Crystal, Functional, Remark, Result
one C atom on free-standing monolayer h-BN with a four-atom hole (one N and its three neighbours), r2SCAN+rVV10, "not checked against measurements; roughly relaxed, and needn't be a minimum or a saddle", "total energy referenced to the isolated atom, held at the widest channel's constriction -1.43 eV"
one Si atom on free-standing pristine monolayer h-BN, HSE06-D3(BJ) on r2SCAN+rVV10 geometries, "r2SCAN+rVV10 missed the one such barrier measured; bonds of the sheet break open; partly strain, at r2SCAN+rVV10's lattice constant", transition-state energy E_TS for penetration (isolated-atom reference) 4.94 eV
one carbon atom on suspended defect-free graphene, RPBE-D3(0) on r2SCAN+rVV10 geometries, "r2SCAN+rVV10 missed the one such barrier measured; bonds of the sheet break open; changing places with one of the sheet's atoms may be far easier; changing places with one of the sheet's atoms is probably far easier; partly strain, at r2SCAN+rVV10's lattice constant", transition-state energy E_TS for penetration (isolated-atom reference) 1.51 eV
"Sc/1T-HfS2 monolayer with one upper-face S monovacancy (one Sc atom, no substrate)", RPBE on r2SCAN+rVV10 geometries, the same calculation in r2SCAN+rVV10 missed its lab check; may not be converged, "relative energy of the permeation transition state (reference: isolated atom) -1.40 eV; saddle-point energy for permeation through the sheet, relative to an adatom on the pristine sheet 2.42 eV"